DFT results

S at the Σ5 (310)[001] symmetric tilt grain boundary in fcc Rh, substituting for Rh 0.6 Å from the boundary plane, one solute atom per 0.91 nm²; r²SCAN (remark: this method missed its lab check); solute segregation energy, referenced to a substitutional site in bulk Rh (negative values favour segregation): -1.43 eV